crystal, space group, case, method, remark, result
AlV(P₂O₇)₂, "P2₁, No. 4", (001)-oriented surface, band alignment in G0W0 (on r²SCAN's bands), a learned potential puts a cut that couldn't be used 0.16 J/m² lower, "IP (G0W0) 10.65 eV; EA (G0W0, most stable surface) 7.36 eV"
Tl8Al4Si2Te3Se11, P1, (01-1) surface, band alignment in G0W0 (on r²SCAN's bands), -, "IP (G0W0) 5.31 eV; EA (G0W0, most stable surface) 2.87 eV"
GaOF, "Pmmn, No. 59", (001)-oriented surface, band alignment in G0W0 (on r²SCAN's bands), -, "IP (G0W0) 10.05 eV; EA (G0W0, most stable surface) 3.86 eV"
aluminum arsenate, "R3̄, No. 148", (0001)-oriented surface, band alignment in G0W0 (on r²SCAN's bands), -, "IP (G0W0) 11.09 eV; EA (G0W0, most stable surface) 5.70 eV"
ZnP2, P41212, (001) surface, band alignment in G0W0 (on r²SCAN's bands), -, "IP (G0W0) 5.75 eV; EA (G0W0, most stable surface) 3.52 eV"
corundum-type Mg₄Ta₂O₉, -, (101̄2)-oriented surface, "G0W0 from r²SCAN, with the vacuum from r²SCAN", -, IP (G0W0) 8.90 eV; G0W0 electron affinity 1.95 eV
CsNaAl₂Te₂S₂, "C2/c, No. 15", "(111̄)-oriented surface, against: water", band alignment in G0W0 (on r²SCAN's bands), a learned potential puts a cut that couldn't be used 0.18 J/m² lower, "IP (G0W0) 6.19 eV; G0W0 electron affinity 2.36 eV; conduction-band margin for H₂ generation at pH 7 from one-shot GW 1.66 eV; E(O2/H2O) − E_VBM (G0W0, pH 7) 0.93 eV; lower of the G0W0 driving forces for HER and OER on the most stable facet at pH 7 0.93 eV"